Calculated properties

compound; system; theory; remark; result
additional He atom in a-WN; not ZPE-corrected, mean across cells; r2SCAN; "not checked against measurements; a learned potential made the glass"; ΔE_sol,min per atom (He gas reference) 0.76 eV
additional O atom in a-Ni55W45; one cell, lowest-energy site, 5 × W at 2.06, 2.19, 2.21, 2.23, 2.46 Å, zero-point energy not included; RPBE on rescaled r²SCAN geometries; "not checked against measurements; the glass itself settled at a site, which makes this unsure; a cell of the glass isn't fully settled; a most stable site has a host atom moved to another place, and a lower one may have been missed; a learned potential made the glass"; dissolution energy per atom from gaseous triplet O2 at the most stable site -2.05 eV
an extra He atom in amorphous Ta36Si14N50; in one cell, at the most stable site, with nearby atoms N 2.48, N 2.52, N 2.54, N 2.55, N 2.57, N 2.59, Si 2.66, Ta 2.68, Ta 2.77, N 2.80, Ta 2.93, Ta 3.16, Ta 3.18, Ta 3.22 Å away, without zero-point energy; RPBE on rescaled r²SCAN geometries; "not checked against measurements; a cell of the glass isn't fully settled; a learned potential made the glass"; ΔE_sol,min per atom (He gas reference) 0.76 eV
additional S atom in a-Ta2N; one cell, ground-state site, nearest neighbors Ta at 2.57, 2.57, 2.58, 2.62, 2.66 and 2.66 Å, without ZPE correction; RPBE on rescaled r²SCAN geometries; "not checked against measurements; a most stable site has a host atom moved to another place, and a lower one may have been missed; a learned potential made the glass"; dissolution energy per atom from gaseous triplet S2 at the most stable site -2.16 eV
additional S atom in a-Ru50Ta50; in one cell, at the most stable site, with nearby atoms Ru 2.26, Ru 2.27, Ru 2.36, Ta 2.36, Ta 2.52, Ta 2.53, Ru 2.63 Å away, without zero-point energy; r2SCAN; "not checked against measurements; a learned potential made the glass"; dissolution energy per atom from gaseous triplet S2 at the most stable site -1.66 eV
additional Cl atom in a-Ta4N; not ZPE-corrected, mean across cells; PBEsol on rescaled r²SCAN geometries; "not checked against measurements; a most stable site has a host atom moved to another place, and a lower one may have been missed; a learned potential made the glass"; lowest site solution energy per atom referenced to gaseous Cl2 -0.55 eV
additional Cl atom in a-W64B20N16; not ZPE-corrected, mean across cells; r2SCAN; "not checked against measurements; a most stable site has a host atom moved to another place, and a lower one may have been missed; a learned potential made the glass"; lowest site solution energy per atom referenced to gaseous Cl2 0.84 eV
additional O atom in a-Ta50C25N25; energetically most favourable site in one cell, with tantalum neighbours 1.99, 2.01 and 2.21 Å away, ZPVE omitted; RPBE on rescaled r²SCAN geometries; "not checked against measurements; a most stable site has a host atom moved to another place, and a lower one may have been missed; a learned potential made the glass"; dissolution energy per atom from gaseous triplet O2 at the most stable site -3.59 eV